Computed values

KNbF6 in P4_2/mcm by r2SCAN (remark: has imaginary modes) -> static dielectric constant 7.8
Cd2OSe in I-42d by r2SCAN -> rms displacement of Cd along c at 298 K 0.127 angstrom, u_rms,⊥c(Cd, 298 K) 0.127 angstrom, rms displacement of O along c at 298 K 0.105 angstrom, u_rms,⊥c(O, 298 K) 0.107 angstrom, rms displacement of Se along c at 298 K 0.129 angstrom, u_rms,⊥c(Se, 298 K) 0.116 angstrom
CuAu-ordered Ga2SbAs in P-4m2 by r²SCAN+rVV10 -> mean linear thermal expansivity at 1000 K 7.1 ppm/°C, mean linear thermal expansivity at 1300 K 7.1 ppm/°C
CuMgVO4 in Cmcm by r2SCAN -> static dielectric constant 12.3